DFT results

With DFT-HSE06, we obtain for the (100) surface of PdGa3 [Cmcm] (5.1 Å film) (remark: doubtful: it includes the strain energy of another functional's geometry) a surface energy γ of 0.90 J/m².